{"compound": "LuNiGa4", "space_group": "Cmcm", "method": "r²SCAN", "calculated band gap [eV]": 0.00}
{"compound": "La₃Pt₄Sn₄ intermetallic", "space_group": "#71", "method": "r²SCAN", "resistivity × MFP, worst axis [×10⁻¹⁶ Ω m²]": 37.9}